ZrCu4Zn (F-43m), neutral Zr antisite on the Cu site, periodic cell with 24 atoms | hybrid DFT (HSE06) | density of states within about 0.4 eV of the Fermi level: 0.374 states/eV per atom
Sc7Co2S2 (Imm2) | DFT (LDA) | density of states within about 0.4 eV of the Fermi level: 0.868 states/eV per atom